First-principles data

According to r²SCAN disordered spins, intermetallic Zr3Fe5Al (P6_3/mcm) (transition: Curie) has a MFA Curie temperature from disordered spin configurations of 2032 K.